GaB4P4As (R3m, rhombohedral) was studied in PBEsol, where its cell volume per atom equals 13.4 Å³/atom.
Within PET-OMat-S (machine-learned potential), NbMnN (I4_1md, tetragonal) (+1% (001) biaxial strain) is found to have a cell volume per atom of 12.6 Å³/atom.